Q: What does r2SCAN+rVV10 give for LaCu₂Si₂ (I4/mmm)?
A: The density is 6.34 g/cm³, the cohesive energy is 5.05 eV/atom and the states at Fermi level is 0.278 per eV per atom.

Task: estimate the r²SCAN result for Re2P (Pnma).
Answer: formation energy -0.31 eV per atom

Q: What does linear response in PBEsol give for Pd₆SiAs₂ (P6̄2m)?
A: The electron-phonon coupling λ is 0.46.

Q: What does HSE06 give for PbLaAgCl₆ (P3)?
A: The computed band gap is 4.97 eV.